First-principles data

| Crystal | System | Theory | Remark | Result |
|---|---|---|---|---|
| amorphous SiO2 (densified) | one NO molecule, bottleneck of one cell, ring = 8 Si + 8 O, d(bottleneck center–nearest atom) = 1.68 Å in the unperturbed host, guest–host d_min = 2.36 Å for N···O | r²SCAN+rVV10 | not checked against measurements; the glass is a bond-switching model; the search can miss sites where the gas takes an electron or reacts; a lower path may be missing | gas permeation barrier, taken as the maximum insertion energy along the easiest path through the glass with respect to the free gas 1.32 eV; percolation barrier for diffusion through the glass, measured from the deepest site 1.63 eV; ZPE-corrected minus uncorrected permeation barrier 0.06 eV |
| low-k organosilicate glass (SiCOH) with a 2:3 CH3:Si ratio (Si27C18O45H54 supercell) | one Kr atom, at one supercell's bottleneck, with a closest Kr–H contact of 2.74 Å and its centre 1.68 Å from the nearest atom of the empty host | r²SCAN on r²SCAN+rVV10 geometries | not checked against measurements; the glass is a bond-switching model | gas permeation barrier, taken as the maximum insertion energy along the easiest path through the glass with respect to the free gas 0.57 eV; percolation barrier for diffusion through the glass, measured from the deepest site 0.60 eV |